Simulation summary

compound	symmetry	method	remark	net magnetic moment μ [Bohr magnetons per atom]
BaSnGe	Pnma	r2SCAN	-	0.00
trigonal NiCo₂Si₆	P3̄m1, no. 164	r2SCAN	-	0.00
BaMg2Ga2N4	P4/m	r2SCAN	-	0.00
half-Heusler IrNbGe	-	HSE06	-	0.00
cubic GaTaOs₂	Fm3̄m, no. 225	PBEsol	-	0.00
monoclinic Bi₃LaTe₆	C2/m, no. 12	HSE06	-	0.00
orthorhombic Be₂MgS₃	Cmc2₁, no. 36	HSE06	-	0.00
Ba3CoN3	P63/m	r2SCAN	-	0.00
orthorhombic Cs₂Ge₄O₉	P2₁2₁2₁, no. 19	r2SCAN0	-	0.00
orthorhombic CuNdCsTe₃	Cmcm, no. 63	r2SCAN+rVV10	4f moments left out	0.00
orthorhombic K₂BC₃F	Pmm2, no. 25	HSE06	-	0.00
monoclinic MoWSrO₇	P2₁/c, no. 14	r2SCAN	-	0.00
Sr3Sc2Ir2O12	P42/n	r2SCAN	-	0.00
MnAu3	Pm-3m	r2SCAN	-	0.00
cubic GeSi₂N₄	Fd3̄m, no. 227	PBEsol	-	0.00
trigonal Sc₂YSe₃	P3̄m1, no. 164	r2SCAN	-	0.00
monoclinic SnPbSe₂	P2₁/c, no. 14	r2SCAN+rVV10	-	0.00
orthorhombic SnMnMg	Pnma, no. 62	r2SCAN	-	0.00
monoclinic AlCaB₃O₇	Pc, no. 7	r2SCAN	-	0.00
Bi3SbS6	R-3m	r2SCAN+rVV10	-	0.00
delafossite AgLuO₂	-	r2SCANh	-	0.00
CoNi2CuSi4	R-3m	PBEsol	-	0.00
tetragonal Pd₂Lu₃La	P4/mmm, no. 123	r2SCAN	-	0.00
rhombohedral As₂S₃	R3c, no. 161	r2SCAN+rVV10	-	0.00